Computed values

SnThI6 (space group P-31c, #163) / r2SCAN+rVV10 / enthalpy of formation: -1.03 eV atom⁻¹
CdCuI3 (space group R-3m, #166) / optB86b-vdW / calculated density: 5.78 g/cm³
K2ThO3 (space group C2/m) / r²SCAN / enthalpy of formation: -2.82 eV atom⁻¹
SnTa3B (010) surface (space group Cmcm, #63) / r2SCAN+rVV10 / work function Φ: 4.31 eV
Bi2Si6O15 (space group P63/m) / r2SCAN+rVV10 / energy gain upon hole self-trapping: 0.60 eV / position of the hole polaron level relative to the valence band edge: 2.13 eV
PtBa3O (101) surface (space group Pnma, #62) / r2SCAN+rVV10 / work function Φ: 2.45 eV
HfO2: polar orthorhombic HfO2 with 1 O, 1 Si, 1 Y and 1 H added, and 2 Hf removed, in charge state −2, structure 939d93 / our DFT code (PBEsol) / ΔE vs. initial structure: -0.91 eV
H|Ge1Si1|Cl at −1% strain with 15×10¹² holes per cm² / r²SCAN / Stark contribution to the band-gap shift: 42 meV
Sr3O5C (space group Pnma, #62), without spin polarization / r²SCAN / enthalpy of formation: -2.62 eV atom⁻¹
Pt/Ir(111), 170 °C, 10000 Pa / VASP (RPBE) / lowest exchange energy Eex with the second layer: 0.46 eV / E_act for O + H: 1.02 eV / barrier for the reaction of OH with atomic hydrogen: 0.60 eV / base-10 logarithm of the cleaning time in seconds: -1.18
Pb3NiBa (space group I4mm, #107) / r2SCAN+rVV10 / enthalpy of formation: -0.38 eV atom⁻¹
Mg3Pt4Hg (space group P4/mmm), (001) surface / r²SCAN / work function Φ: 4.53 eV
GeNF (space group R-3m, #166) / r2SCAN+rVV10 / net magnetic moment μ: 0.00 Bohr magnetons per atom
BAs doped to 10^18.84 cm⁻³ with beryllium, grown at 900 °C in 10^−3 bar of hydrogen with the anion chemical potential a fraction 0.15 of the way from the anion-poor to the anion-rich limit, and subsequently annealed at 900 °C / VASP (PBEsol with hybrid band edges) (remark: an upper limit) / decimal logarithm of the compensation charge density in cm⁻³: 12
Al12Ga24N36 doped with mercury / HSE06 multiphonon capture (equal parabolas, linear coupling) plus radiative capture / common logarithm of the hole capture coefficient Ch: -11.2 cm³/s
NbTiSi3Sb (space group Cmcm, #63) / r²SCAN / calculated density: 5.89 g/cm³ / formation energy ΔEcp relative to the most competing phases: 64 meV per atom / E_coh per atom: 5.08 eV atom⁻¹ / DOS at EF: 0.33 per eV per atom